DFT results

Calculations on an H atom (neighbours In at 1.73 Å (which has 4 O); nearest O at 2.83 and 2.94 Å) at interstitial H (charge -1; as H on metal; nearest metals In at 1.7 Å, Ga at 3.1 Å, Ga at 3.5 Å, Zn at 3.7 Å and Ga at 3.7 Å) in reduced-density amorphous InGaZnO4 (ρ = 5.24 g cm⁻³) with DFT-r2SCAN (remark: such values missed their lab check, which had only other elements; a learned potential made the glass; usually not the lowest form at this charge) yield a ²H NMR quadrupolar coupling parameter C_Q of 0.058 MHz and an asymmetry parameter of the nuclear quadrupole interaction of 0.07.